crystal & space group & case & theory & result \\
\hline
CoTeS2 & R-3m & P substituting for S, 12.5% P & LDA & density of electronic states g(E) within roughly 0.4 eV on either side of the Fermi level 0.587 states/eV per atom \\
Ba1 Ga1 H1 Sn1(11-20) & P3m1, No. 156 & 4.5 Å thin film & HISS+SOC & VBM depth below vacuum 4.0 eV \\
Li1 O2(001) & Pbca, No. 61 & 7.4 Å thin film & SCAN & electron affinity 4.7 eV \\
In3 Mg12 Pd1 & P4/mmm, No. 123 & - & PET-OMat-S (machine-learned potential) & bulk modulus 42 GPa \\